Calculated properties

## LaZrN2 in R-3m, P substituting for N, 1 in 14
LDA results
remark: doubtful: it includes the strain energy of another functional's geometry
substitution energy E_sub: 2.60 eV

## Ni3Sb2As2 in P2_1/c, Ag-on-Ni substitution (8-fold site), 1 out of 12
TM results
near-Fermi-level density of states (DOS, window half-width ≈ 0.4 eV): 0.518 states/eV per atom

## γ-Ni2SiO4, Nb-on-Ni substitution, 1 out of 8
r2SCAN results
lattice parameter along the a axis: 8.137 angstrom
average of the 6 shortest interatomic distances from the doping site: 2.096 angstrom
relative change in mean atomic volume: 3.569 %

## (001)-oriented alpha-cristobalite GeO2 surface, 10.8 Å thick film
LDA results
calculated Eg (direct): 2.133 eV
expt.: bulk GeO2 (rutile, P42/mnm): band gap 4.68 eV

## YK2SbS4 in P2/m, neutral S vacancy (next to 2 Sb and 1 Y), 32-atom supercell, elemental reference states
WC results
remark: doubtful: it includes the strain energy of another functional's geometry
formation energy: 2.99 eV

## Ni5PtCoFe in P4/mmm, neutral Fe vacancy, supercell of 32 atoms
r2SCAN results
near-Fermi-level density of states (DOS, window half-width ≈ 0.4 eV): 0.910 states/eV per atom
spin polarization P close to the Fermi level: -68.14 %
total spin moment per cell: 32.78 Bohr magnetons
maximum atom-resolved spin moment: 3.080 Bohr magnetons

## TaWO4 in Pmn21, (100) surface, 4.1 Å film
r2SCAN results
surface energy per unit area: 1.82 J m⁻²

## CuAuMgO4 in Imma, Li-on-Mg substitution, 1 out of 4
PBEsol results
remark: doubtful: it relaxed to a cell whose proportions differ from the given one's by over 8%
substitution energy E_sub: 2.40 eV